Computed values

[r²SCAN] Ra3ZrO5 in P4/mmm, #123: formation energy from the elements = -3.10 eV atom⁻¹
[r²SCAN] UWO6 in P4, #75: formation energy from the elements = -2.74 eV atom⁻¹
[r²SCAN] Rh2In2Pb in P-3m1: formation energy from the elements = -0.29 eV atom⁻¹
[GGA-PBE] B1 LaN: formation energy from the elements = -1.27 eV atom⁻¹; vs observed: formation enthalpy = -303 kJ/mol (298 K)
[r²SCAN] CsPb4LaF12 in C2, #5: formation energy from the elements = -3.01 eV atom⁻¹
[r²SCAN] La2Rh2InSnGe2 in Immm, #71: formation energy from the elements = -0.84 eV atom⁻¹
[r²SCAN] AgAlTi2O6 in R-3, #148: formation energy from the elements = -2.78 eV atom⁻¹
[r2SCAN+rVV10] Ga4SbAs3 in I-42m: formation energy from the elements = -0.36 eV atom⁻¹
[r2SCAN+rVV10] MoSeBr in F-43m, #216: formation energy from the elements = -0.76 eV atom⁻¹
[r2SCAN+rVV10] CsNbO3 in P-1, #2: formation energy from the elements = -2.76 eV atom⁻¹
[r2SCAN+rVV10] Cs3AlTe3 in P21/c, #14: formation energy from the elements = -1.18 eV atom⁻¹
[r²SCAN] rutile TaO2 in P42/mnm: formation energy from the elements = -2.81 eV atom⁻¹
[r²SCAN] Ga2TiO5 in Cmcm, #63: formation energy from the elements = -2.51 eV atom⁻¹
[r2SCAN+rVV10] Cs3S5 in P1, #1: formation energy from the elements = -0.93 eV atom⁻¹
[r²SCAN] Zr3Nb2Al3 in P63/mcm: formation energy from the elements = -0.42 eV atom⁻¹
[GGA-PBEsol] Y2Ni2Br in P63/mmc, #194: formation energy from the elements = -0.80 eV atom⁻¹
[GGA-PBE] KZnSb in P63/mmc: formation energy from the elements = -0.41 eV atom⁻¹
[r²SCAN] V3PN in Cmcm: formation energy from the elements = -1.05 eV atom⁻¹
[r2SCAN+rVV10] Hf2Pb in P4/nmm, #129: formation energy from the elements = 0.03 eV atom⁻¹
[r2SCAN+rVV10] Nb2GeSiSb2 in P-4m2: formation energy from the elements = -0.44 eV atom⁻¹
[r2SCAN+rVV10] LiCd2InTe4 in I-42m, #121: formation energy from the elements = -0.63 eV atom⁻¹
[r²SCAN] PdHg2 in P-3m1, #164: formation energy from the elements = -0.02 eV atom⁻¹
[r²SCAN] AcAg in Pm-3m, #221: formation energy from the elements = -0.27 eV atom⁻¹
[GGA-PBE] Sr3Al2Sn2 in Immm, #71: formation energy from the elements = -0.52 eV atom⁻¹